PBEsol run on Ta5HfC6 (space group P-3m1) finished: bulk modulus = 328 GPa